{"compound": "LaCuSb", "space_group": "P-6m2", "method": "DFT (r2SCAN)", "ħω_p [eV]": 3.16, "root-mean-square Fermi velocity [×10⁵ m/s]": 3.60, "ρ_0λ product [×10⁻¹⁶ Ω m²]": 18.7, "lowest plasma frequency ω_p [eV]": 2.83, "maximum plasma energy ħω_p [eV]": 3.31, "figure of merit ρλ along the optimal transport axis [×10⁻¹⁶ Ω m²]": 18.7}
{"compound": "Fe2MnSi", "space_group": "Fm-3m", "method": "DFT (r2SCAN)", "unscreened free-electron (Drude) plasma energy [eV]": 3.12, "lowest plasmon excitation energy [eV]": 21.92, "absorptance averaged over the solar spectrum in the opaque limit [%]": 46, "daylight transmission at 10 nm thickness [%]": 20, "absorptive part ε_2 of the interband dielectric function averaged from 800 to 2500 nm": 29}
{"compound": "Ta2Fe3Sn", "space_group": "P63/mmc", "method": "DFT (r2SCAN)", "largest local spin moment inside an integration sphere [μ_B]": 2.50, "energy by which the best altermagnetic configuration is favored over the best non-altermagnetic one [meV per magnetic atom]": -240}
{"compound": "Sc2Pd3Ga", "space_group": "P-3m1", "method": "DFT (r2SCAN)", "R at λ = 450 nm [%]": 30, "R at λ = 550 nm [%]": 35, "R at λ = 633 nm [%]": 58, "R at λ = 650 nm [%]": 61}